1. AcRh3Sn2 (P6/mmm): DFT-r2SCAN bulk modulus B$_0$ 133 GPa
2. Zr$_4$Ni$_3$Ir (No. 25): DFT (LDA) bulk modulus B$_0$ 171 GPa
3. SrCa2As2 (P-3m1): DFT-r2SCAN bulk modulus B$_0$ 40 GPa
4. La4ZnTe3 (Cmmm): r2SCAN+rVV10 bulk modulus B$_0$ 56 GPa
5. NaIn(SeO$_4$)$_2$ (No. 12): r2SCAN+rVV10 bulk modulus B$_0$ 41 GPa
6. Y4As3Se (I4/mmm): DFT-r2SCAN bulk modulus B$_0$ 83 GPa
7. NbFeGe (P-62m): DFT-r2SCAN bulk modulus B$_0$ 173 GPa
8. Li4Zr3O8 (P2/c): r2SCAN+rVV10 bulk modulus B$_0$ 120 GPa